{"formula": "K₂HfH₆", "sg": "P6̄2m, no. 189", "case": "+1.5% biaxial strain in the (0001) plane", "xc": "HSE06", "theoretical energy band gap [eV]": 4.92}
{"formula": "Ti₃Ta₂Zn", "sg": "Cmmm, no. 65", "xc": "HSE06", "theoretical energy band gap [eV]": 0.00}